We ran PBEsol on HSE06 geometries on the Sc–vacancy complex (Sc_Hf–V_O) in hafnium zirconate (Pc) (polar orthorhombic phase, Hf and Zr in alternate (001) planes, charge +2, spin 1/2, on the O site with 2 Hf and 1 Zr at a mean 2.11 Å, about C1 symmetry, nucleus: Sc with 6 O at 2.05 to 2.24 Å, part of the defect, 2.24 Å from the atom with the most spin) (remark: not checked against measurements; the sign means little, as η is near 1) and found that its eQV_zz/h at the ⁴⁵Sc nucleus is -31.3 MHz.